| compound | symmetry | system | method | remark | result |
|---|---|---|---|---|---|
| AlCl3 | C2/m, no. 12 | (001)-plane biaxial strain: -1.2% | PBE+D3(BJ) | - | distance from Cl to its farthest first-shell neighbor 2.324 Å; εzz (z normal to the (001) plane) 0.316 % |
| HfCl4 | P2/c, no. 13 | uniaxial strain ε = -1% along [100] | PBE+D3(BJ) | - | distance from Cl to its farthest first-shell neighbor 2.648 Å; mean strain normal to the load axis 0.288 % |
| FeCl2 | C2/m, no. 12 | uniaxial strain ε = +1.5% along [010] | rev-vdW-DF2 | not the ground state | distance from Cl to its farthest first-shell neighbor 2.458 Å |
| FeOCl | P2/c, no. 13 | uniaxial strain ε = -0.5% along [100] | rev-vdW-DF2 | - | distance from Cl to its farthest first-shell neighbor 2.345 Å; mean strain normal to the load axis 0.164 % |